Calculated properties

With DFT-PBEsol, we obtain for the band of the umbrella of CH3 bonded to N (mixed with the antisymmetric deformation of CH3 bonded to N; 3 modes per cell) at the reacting site after the step Si-H* + Hf(NEtMe)4 → Si-Hf(NEtMe)3* + HNEtMe on H/Si(111) at 1 ML coverage (one H atop each surface Si) (cell covering 1.2 square nanometres) (remark: not checked against measurements; the product may have lower forms; rough, from few k-points) an infrared intensity (per cell, summed over both in-plane directions) of 40 km/mol.

With r²SCAN+rVV10, we obtain for the band of the torsion of OH bonded to Hf (one mode per cell) at the reacting site before the step Hf-O-H* + SiH3(NiPr2) → Hf-O-SiH3* + HNiPr2 (earlier: HfCl4 binds at O-H and loses Cl as HCl, then H2O replaces the grafted group's Cl with OH, releasing HCl (three times)) on hydroxylated (101) face of α-cristobalite SiO₂ with 4.9 OH nm⁻² present as single silanols (cell covering 1.6 square nanometres) (remark: not checked against measurements; less sure, as it couples to atoms that were held) an infrared intensity (per cell, field normal to the surface) of 24 km/mol.